Computed values

We ran r2SCAN+rVV10 on LiCu3HfTe4 (P-43m) and found that its mh* along the heaviest direction is 0.67 mₑ, its splitting between the top two valence bands at the VBM is 0.00 eV, its smallest splitting between the lowest and next conduction bands near the conduction band minimum is 0.25 eV, its minimum VB1–VB2 splitting over states near the VBM is 0.00 eV and its complexity factor Nv*K* for electrons is 5.3.
When Ga2SiO5 (Pnma) is calculated with r2SCAN, the mh* along the heaviest direction is 10.04 mₑ, the splitting between the top two valence bands at the VBM is 0.12 eV, the smallest splitting between the lowest and next conduction bands near the conduction band minimum is 2.43 eV, the minimum VB1–VB2 splitting over states near the VBM is 0.00 eV, the magnitude of the exchange splitting of the conduction band edge is 0.00 eV and the magnitude of the exchange splitting of the valence band edge is 0.00 eV.
We ran r2SCAN+rVV10 on K2ZnO2 (Ibam) and found that its mh* along the heaviest direction is 11.98 mₑ, its splitting between the top two valence bands at the VBM is 0.25 eV, its smallest splitting between the lowest and next conduction bands near the conduction band minimum is 3.25 eV, its minimum VB1–VB2 splitting over states near the VBM is 0.13 eV, its magnitude of the exchange splitting of the conduction band edge is 0.00 eV and its magnitude of the exchange splitting of the valence band edge is 0.00 eV.
We ran r2SCAN+rVV10 on MnS (P6_3/mmc) and found that its mh* along the heaviest direction is 0.61 mₑ, its splitting between the top two valence bands at the VBM is 0.00 eV, its smallest splitting between the lowest and next conduction bands near the conduction band minimum is 0.18 eV and its minimum VB1–VB2 splitting over states near the VBM is 0.00 eV.
When AuCrSeS (R3m) is calculated with r2SCAN+rVV10, the mh* along the heaviest direction is 0.61 mₑ, the splitting between the top two valence bands at the VBM is 0.00 eV, the smallest splitting between the lowest and next conduction bands near the conduction band minimum is 0.57 eV and the minimum VB1–VB2 splitting over states near the VBM is 0.00 eV.
When In3AsTe2I2 (P3m1) is calculated with r2SCAN+rVV10, the mh* along the heaviest direction is 38.35 mₑ, the splitting between the top two valence bands at the VBM is 0.00 eV, the smallest splitting between the lowest and next conduction bands near the conduction band minimum is 0.60 eV, the minimum VB1–VB2 splitting over states near the VBM is 0.00 eV and the mean conduction-band effective mass parallel to the layers is 0.10 mₑ.
When KCrThS4 (I4mm) is calculated with r2SCAN+rVV10, the mh* along the heaviest direction is 5.65 mₑ, the splitting between the top two valence bands at the VBM is 0.00 eV, the smallest splitting between the lowest and next conduction bands near the conduction band minimum is 0.08 eV and the minimum VB1–VB2 splitting over states near the VBM is 0.00 eV.
We ran r2SCAN on Ba9HfSn8O27 (R-3) and found that its mh* along the heaviest direction is 2.11 mₑ, its splitting between the top two valence bands at the VBM is 0.00 eV, its smallest splitting between the lowest and next conduction bands near the conduction band minimum is 3.12 eV, its minimum VB1–VB2 splitting over states near the VBM is 0.00 eV, its magnitude of the exchange splitting of the conduction band edge is 0.00 eV and its magnitude of the exchange splitting of the valence band edge is 0.00 eV.
When cubic double perovskite Cs2AgSbI6 is calculated with r2SCAN+rVV10, the mh* along the heaviest direction is 0.32 mₑ, the splitting between the top two valence bands at the VBM is 0.90 eV, the smallest splitting between the lowest and next conduction bands near the conduction band minimum is 2.36 eV, the minimum VB1–VB2 splitting over states near the VBM is 0.80 eV and the mean effective mass m* of the heavier charge carrier is 0.32 mₑ.
We ran r2SCAN+rVV10 on alpha-BiBr (C2/m) and found that its mh* along the heaviest direction is 2.57 mₑ, its splitting between the top two valence bands at the VBM is 0.10 eV, its smallest splitting between the lowest and next conduction bands near the conduction band minimum is 0.01 eV, its minimum VB1–VB2 splitting over states near the VBM is 0.03 eV, its mean effective mass m* of the heavier charge carrier is 0.62 mₑ and its contrast between the preferred directions of electrons and holes is 5.0.
We ran r2SCAN+rVV10 on In3ICl2 (Cmcm) and found that its mh* along the heaviest direction is 1.66 mₑ, its splitting between the top two valence bands at the VBM is 0.91 eV, its smallest splitting between the lowest and next conduction bands near the conduction band minimum is 0.62 eV, its minimum VB1–VB2 splitting over states near the VBM is 0.64 eV and its mean effective mass m* of the heavier charge carrier is 0.49 mₑ.
We ran r2SCAN on Mn2TlAsSe (I4mm) and found that its mh* along the heaviest direction is 7.82 mₑ, its splitting between the top two valence bands at the VBM is 0.28 eV, its smallest splitting between the lowest and next conduction bands near the conduction band minimum is 0.34 eV and its minimum VB1–VB2 splitting over states near the VBM is 0.06 eV.